Q: What does RPBE give for alpha-Sn in Fd-3m, #227 ((111) plane strained biaxially by -0.5%)?
A: The calculated VBM–CBM gap is 0.00 eV.
Measurements on unstrained Sn (α, Fd-3m) find a band gap of 0.0 eV (300 K).

Task: estimate the PBE0@PBE result for monoclinic BeZn3Te4 in Cm, #8 (+3% [001] uniaxial strain, lateral dimensions fixed).
Answer: calculated VBM–CBM gap 2.91 eV